Calculated properties

When Sb on Hf's site in HfZrO4 [Pc] (net spin 1 μB at charge -4 and 0 μB at charge -5) is calculated with HISS (remark: one charge is never the lowest (negative U); the same atoms are lower as another defect; an unsure charge correction; the host also self-traps holes; such values missed their lab check), the vertical transition energy for radiative hole capture, initial charge state -5 is 4.15 eV.